Computed values

Calculations on sphalerite-type AlN with Sb occupying 8.33% of the cation sublattice (no applied stress, one SQS realization with cell contents Al44Sb4N48) with PBEsol (remark: not checked against measurements) yield a relative energy with respect to the wurtzite phase of 30.6 meV per formula unit.
Calculations on NaCl-type ZnO with In on 8.33% of cation sites, compensated by 4.17% cation-site vacancies (no applied stress, one SQS realization with cell contents Zn42In4O48) with r2SCAN+rVV10 (remark: this method missed its lab check) yield a relative energy with respect to the wurtzite phase of 75.5 meV per formula unit.
Calculations on rocksalt-structured AlN with 12.5% of its cation sites taken by In and 12.5% by Y (no applied stress, one SQS realization with cell contents Al36In6Y6N48) with r²SCAN (remark: the same calculation in r2SCAN+rVV10 missed its lab check) yield a relative energy with respect to the wurtzite phase of 446.2 meV per formula unit.
Calculations on AlN with dual cation substitution by Sr (12.5%) and Si (12.5%) in the layered-hexagonal (h-BN-type) phase, layers held planar (no applied stress, one SQS realization with cell contents Al36Sr6Si6N48) with r2SCAN+rVV10 (remark: not checked against measurements) yield a relative energy with respect to the wurtzite phase of 348.8 meV per formula unit.
With r²SCAN, we obtain for zinc blende ZnO doped with Y on 8.33% of cation sites, charge-compensated by cation vacancies on 4.17% of cation sites (no applied stress, one SQS realization with cell contents Zn42Y4O48) (remark: not checked against measurements) a relative energy with respect to the wurtzite phase of 10.2 meV per formula unit.
With r²SCAN, we obtain for rock salt Al0.67Sc0.33N with As on 8.33% of the anion sites (stress-free, one quasi-random Al32Sc16N44As4 cell) (remark: the same calculation in r2SCAN+rVV10 missed its lab check) a relative energy with respect to the wurtzite phase of 281.2 meV per formula unit.
Calculations on B3-type AlN with cation-site occupancies of 8.33% Ga and 8.33% Lu (no applied stress, one SQS realization with cell contents Al40Ga4Lu4N48) with r2SCAN+rVV10 (remark: not checked against measurements) yield a relative energy with respect to the wurtzite phase of 51.5 meV per formula unit.
Calculations on B3-type AlN with cation-site occupancies of 4.17% B and 4.17% Gd (no applied stress, one SQS realization with cell contents Al44B2Gd2N48) with r2SCAN+rVV10 (remark: not checked against measurements) yield a relative energy with respect to the wurtzite phase of 53.7 meV per formula unit.
With LDA, we obtain for AlN with dual cation substitution by Li (12.5%) and P (12.5%) in the layered-hexagonal (h-BN-type) phase, layers held planar (no applied stress, one SQS realization with cell contents Al36Li6P6N48) (remark: not checked against measurements) a relative energy with respect to the wurtzite phase of 121.8 meV per formula unit.
With LDA, we obtain for B3-type GaN with cation-site occupancies of 8.33% Li and 16.7% Zr (no applied stress, one SQS realization with cell contents Ga36Zr8Li4N48) (remark: not checked against measurements) a relative energy with respect to the wurtzite phase of 74.7 meV per formula unit.
With LDA, we obtain for layered hexagonal (held flat) GaN with Zn on 25% of the cation sites and W on 8.33% of the cation sites (stress-free, one quasi-random Ga32Zn12W4N48 cell) (remark: not checked against measurements; a structure has almost no gap, so the k-mesh may be too coarse) a relative energy with respect to the wurtzite phase of 326.9 meV per formula unit.
Calculations on B3-type AlN with cation-site occupancies of 12.5% B and 12.5% La (no applied stress, one SQS realization with cell contents Al36B6La6N48) with r²SCAN (remark: not checked against measurements) yield a relative energy with respect to the wurtzite phase of 42.5 meV per formula unit.
With r2SCAN+rVV10, we obtain for B3-type GaN with cation-site occupancies of 4.17% Mg and 4.17% Sn (no applied stress, one SQS realization with cell contents Ga44Mg2Sn2N48) (remark: not checked against measurements) a relative energy with respect to the wurtzite phase of 23.3 meV per formula unit.
Calculations on AlN with dual cation substitution by Be (8.33%) and Hf (8.33%) in the layered-hexagonal (h-BN-type) phase, layers held planar (no applied stress, one SQS realization with cell contents Al40Be4Hf4N48) with PBEsol (remark: not checked against measurements) yield a relative energy with respect to the wurtzite phase of 142.5 meV per formula unit.
With r²SCAN, we obtain for zinc blende ZnO doped with Al on 12.5% of cation sites, charge-compensated by cation vacancies on 6.25% of cation sites (no applied stress, one SQS realization with cell contents Zn39Al6O48) (remark: not checked against measurements) a relative energy with respect to the wurtzite phase of 23.6 meV per formula unit.
Calculations on B3-type GaN with cation-site occupancies of 4.17% Be and 4.17% Ge (no applied stress, one SQS realization with cell contents Ga44Be2Ge2N48) with r2SCAN+rVV10 (remark: not checked against measurements) yield a relative energy with respect to the wurtzite phase of 18.8 meV per formula unit.
With r2SCAN+rVV10, we obtain for rocksalt-structured ZnO with 16.7% of its cation sites taken by Li and 16.7% by Sc (no applied stress, one SQS realization with cell contents Zn32Li8Sc8O48) (remark: this method missed its lab check) a relative energy with respect to the wurtzite phase of -56.3 meV per formula unit.
Calculations on rocksalt-structured AlN with 8.33% of its cation sites taken by B and 8.33% by Gd (no applied stress, one SQS realization with cell contents Al40B4Gd4N48) with HSE06 on r2SCAN+rVV10 geometries (remark: the same calculation in r2SCAN+rVV10 missed its lab check) yield a relative energy with respect to the wurtzite phase of 362.1 meV per formula unit.
With r²SCAN, we obtain for layered hexagonal (held flat) ZnO with Y on 12.5% of the cation sites and compensating vacancies on 6.25% of the cation sites (stress-free, one quasi-random Zn39Y6O48 cell) (remark: not checked against measurements) a relative energy with respect to the wurtzite phase of 121.8 meV per formula unit.
With LDA, we obtain for B3-type GaN with cation-site occupancies of 25% Mg and 25% Ge (no applied stress, one SQS realization with cell contents Ga24Mg12Ge12N48) (remark: not checked against measurements) a relative energy with respect to the wurtzite phase of 21.3 meV per formula unit.
With PBEsol, we obtain for Al0.67Sc0.33N with dual cation substitution by Ca (2.08%) and Si (2.08%) in the layered-hexagonal (h-BN-type) phase, layers held planar (no applied stress, one SQS realization with cell contents Al30Sc16SiCaN48) (remark: not checked against measurements) a relative energy with respect to the wurtzite phase of 48.3 meV per formula unit.
With PBEsol, we obtain for Zn-substituted BeO in the layered hexagonal phase, kept flat, with Zn at 4.17% cation-site occupancy (no applied stress, one SQS realization with cell contents Be46Zn2O48) (remark: not checked against measurements) a relative energy with respect to the wurtzite phase of 290.5 meV per formula unit.
Calculations on rocksalt-structured AlN with 16.7% of its cation sites taken by Zn and 16.7% by Ge (no applied stress, one SQS realization with cell contents Al32Zn8Ge8N48) with r²SCAN (remark: the same calculation in r2SCAN+rVV10 missed its lab check) yield a relative energy with respect to the wurtzite phase of 535.9 meV per formula unit.
With r2SCAN+rVV10, we obtain for rocksalt-structured AlN with 12.5% of its cation sites taken by Be and 12.5% by Ge (no applied stress, one SQS realization with cell contents Al36Be6Ge6N48) (remark: this method missed its lab check) a relative energy with respect to the wurtzite phase of 431.3 meV per formula unit.
Calculations on AlN:Be (rock salt, 18.8 cation% Be, 6.25% of N sites vacant for charge compensation) (no applied stress, one SQS realization with cell contents Al39Be9N45) with HSE06 on r2SCAN+rVV10 geometries (remark: the same calculation in r2SCAN+rVV10 missed its lab check) yield a relative energy with respect to the wurtzite phase of 299.2 meV per formula unit.
With r²SCAN, we obtain for zinc blende ZnO with Na on 4.17% of the cation sites and Al on 4.17% of the cation sites (stress-free, one quasi-random Zn44Na2Al2O48 cell) (remark: not checked against measurements) a relative energy with respect to the wurtzite phase of 27.7 meV per formula unit.
With r²SCAN, we obtain for h-BN-like layered hexagonal BeO (layers held flat) (cell relaxed to zero stress) (remark: not checked against measurements) a relative energy with respect to the wurtzite phase of 265.0 meV per formula unit.
Calculations on B3-type GaN with cation-site occupancies of 4.17% Sr and 4.17% Sn (no applied stress, one SQS realization with cell contents Ga44Sr2Sn2N48) with r2SCAN+rVV10 (remark: not checked against measurements) yield a relative energy with respect to the wurtzite phase of 31.7 meV per formula unit.
Calculations on B3-type AlN with cation-site occupancies of 4.17% B and 4.17% Y (no applied stress, one SQS realization with cell contents Al44B2Y2N48) with HSE06 on r2SCAN+rVV10 geometries (remark: not checked against measurements) yield a relative energy with respect to the wurtzite phase of 59.7 meV per formula unit.
With r2SCAN+rVV10, we obtain for AlN with dual cation substitution by Be (16.7%) and Zr (16.7%) in the layered-hexagonal (h-BN-type) phase, layers held planar (no applied stress, one SQS realization with cell contents Al32Be8Zr8N48) (remark: not checked against measurements) a relative energy with respect to the wurtzite phase of 168.9 meV per formula unit.
With r²SCAN, we obtain for Al0.67Sc0.33N with dual cation substitution by Mg (4.17%) and Hf (4.17%) in the layered-hexagonal (h-BN-type) phase, layers held planar (no applied stress, one SQS realization with cell contents Al28Sc16Hf2Mg2N48) (remark: not checked against measurements) a relative energy with respect to the wurtzite phase of 56.1 meV per formula unit.
With r2SCAN+rVV10, we obtain for a rocksalt (RS) Al0.67Sc0.33N supercell with substitutional doping of 8.33 Ti per 100 cations and 8.33 C per 100 anions (no applied stress, one SQS realization with cell contents Al28Sc16Ti4C4N44) (remark: this method missed its lab check; sensitive to the k-mesh or electronic state) a relative energy with respect to the wurtzite phase of 64.4 meV per formula unit.